| crystal | space group | theory | volume V from ML-potential-only geometry optimization [Å3/atom] | formation energy after relaxation with a machine-learned potential only [eV/atom] | energy above hull after MLIP-only relaxation [meV/atom] |
|---|---|---|---|---|---|
| RbPd3SnAs | C2/m | the learned potential PET-MAD, at its own relaxed structure and not DFT's | 23.70 | -0.477 | 81 |
| ThOsSe | F-43m | the learned potential PET-MAD, at its own relaxed structure and not DFT's | 23.55 | -0.332 | 938 |